Computed values

| formula | case | functional | remark | result |
|---|---|---|---|---|
| Be-Hf codoped zincblende AlN with 16.7% and 16.7% of the cations replaced, respectively | stress-free, one quasi-random Al32Be8Hf8N48 cell | PBEsol | the same calculation in HSE06 missed its lab check | calculated bandgap energy (counting any defect levels) 2.36 eV |
| polar orthorhombic (Pca21) HfO2 with Sr on 6.25% of the cation sites and compensating vacancies on 3.12% of the O sites | stress-free, one quasi-random Hf30Sr2O62 cell, uniform polarization reversal with the polar and spacer layers swapping roles | HSE06 on r2SCAN+rVV10 geometries | the band's highest image may be no saddle | calculated bandgap energy (at the transition state) 5.61 eV |
| polar orthorhombic (Pca21) Hf0.5Zr0.5O2 with Te on 3.12% of the cation sites | stress-free, one quasi-random Zr16Hf15TeO64 cell | HSE06 | not checked against measurements | calculated bandgap energy (counting any defect levels) 4.58 eV |
| Sb-doped monoclinic ZrO2 (P21/c) with Sb on 12.5% of cation sites and charge-compensating vacancies on 3.12% of O sites | stress-free, one quasi-random Zr28Sb4O62 cell | HSE06 on r2SCAN+rVV10 geometries | not checked against measurements | calculated bandgap energy (counting any defect levels) 2.92 eV |
| Zn and Zr co-doped wurtzite AlN (16.7% and 16.7% of cation sites, respectively) | (0001) film at -2% biaxial strain, one quasi-random Al32Zn8Zr8N48 cell | r2SCAN | the same calculation in HSE06 missed its lab check | calculated bandgap energy (counting any defect levels) 2.13 eV |
| wurtzite AlN with Ca on 12.5% of the cation sites and Hf on 12.5% of the cation sites | stress-free, one quasi-random Al36Ca6Hf6N48 cell | HSE06 on r2SCAN+rVV10 geometries | this method missed its lab check | calculated bandgap energy (counting any defect levels) 2.91 eV |
| polar o-ZrO2 with 3.12% of the cations replaced by Mg and 1.56% of the O sites left vacant as compensation | (001) film at +2% biaxial strain, one quasi-random Zr31MgO63 cell | r2SCAN | not checked against measurements | calculated bandgap energy (counting any defect levels) 4.06 eV |
| orthorhombic antipolar Hf0.5Zr0.5O2 (space group No. 61, Pbca) containing scandium on 6.25% of its cation sites and charge-balancing oxygen vacancies on 1.56% of its O sites | clamped to the polar phase's (111) plane at +1% biaxial strain, in its own lowest orientation, one quasi-random Hf15Zr15Sc2O63 cell | HSE06 on r2SCAN+rVV10 geometries | not checked against measurements | calculated bandgap energy (counting any defect levels) 5.17 eV |
| few-layer MoS2 (N = 4, stacking order AbA BcB CbC AcA) | sites lettered from the bottom, anions in capitals | HSE06 on r2SCAN+rVV10 geometries | not checked against measurements | calculated bandgap energy 1.53 eV |
| wurtzite Al0.67Sc0.33N with Zn on 6.25% of the cation sites and compensating vacancies on 2.08% of the N sites | stress-free, one quasi-random Al29Sc16Zn3N47 cell, uniform polarization reversal through the layered hexagonal structure | HSE06 on r2SCAN+rVV10 geometries | - | calculated bandgap energy (at the transition state) 1.27 eV |
| tetragonal (P42/nmc) HfO2:Cd with Cd at a cation-site fraction of 3.12% and compensating V_O at an O-site fraction of 1.56% | stress-free, one quasi-random Hf31CdO63 cell | HSE06 | not checked against measurements; the tetragonal cell is distorted, and is tetragonal only on average | calculated bandgap energy (counting any defect levels) 5.30 eV |
| anatase TiO2:C (1 C_Ti per 8 f.u.) | stress-free, space group P1 | LDA | not checked against measurements | calculated bandgap energy 2.08 eV |
| Zn and Zr co-doped wurtzite AlN (8.33% and 8.33% of cation sites, respectively) | (0001) film at +1% biaxial strain, one quasi-random Al40Zn4Zr4N48 cell | PBEsol | the same calculation in HSE06 missed its lab check | calculated bandgap energy (counting any defect levels) 2.31 eV |
| rutile TiO2 with 2 Dy for Ti and 1 O vacancy in 16 formula units | lowest arrangement found, stress-free, space group P1 | HSE06 on r2SCAN+rVV10 geometries | not checked against measurements; the rutile cell is partly reconstructed; the rutile cell can't hold a distortion that may lower it; 4f levels left out | calculated bandgap energy 3.72 eV |
| Al,Y-codoped polar orthorhombic (Pca2_1) ZrO2 with Al on 3.12% and Y on 3.12% of the cation sites and compensating vacancies on 1.56% of the O sites | stress-free, one quasi-random Zr30AlYO63 cell, lowest unconstrained path found for polarization reversal in 32 formula units | HSE06 on r2SCAN+rVV10 geometries | - | calculated bandgap energy (at the transition state) 5.49 eV |
| polar orthorhombic (Pca2_1) Hf0.5Zr0.5O2, W on 12.5% of cation sites, compensating cation vacancies on 6.25% of cation sites | stress-free, one quasi-random Zr14Hf12W4O64 cell | HSE06 on r2SCAN+rVV10 geometries | not checked against measurements; the polar phase is strongly distorted | calculated bandgap energy (counting any defect levels) 3.89 eV |